[r²SCAN] Ba5Cr5O14(10-10) (P-3m1, trigonal): surface formation energy = 0.88 J/m2
[r²SCAN] Pt4Rh4V(411) (I4/mmm, tetragonal): surface formation energy = 2.30 J/m2